Crystal & Space group & System & Functional & Remark & Result & lab value \\
\hline
trigonal YAl$_{2}$N$_{3}$ (10$\bar{1}$0) & P$\bar{3}$m1 & 13.4 Å thin film & HSEsol & - & theoretical bandgap 1.15 eV & - \\
ZrTiInC & P-6m2 & neutral In vacancy (next to 6 In and 6 Zr), 32-atom cell, from the pure elements & PBE & doubtful: it includes the strain energy of another functional's geometry & ΔE$_{f}$ 2.31 eV & - \\
1T-hafnium diselenide & - & - & MACE-MPA-0 (machine-learned potential) & doubtful: it includes the strain energy of another functional's geometry & E$_{form}$ -1.34 eV atom⁻¹ & - \\
magnesium oxide (001) & - & 17.0 Å thin film & PBE+D3(BJ) & - & ionization potential (IP) 5.24 eV & MgO (Fm-3m): ionisation energy = 6.7 eV (MIES) \\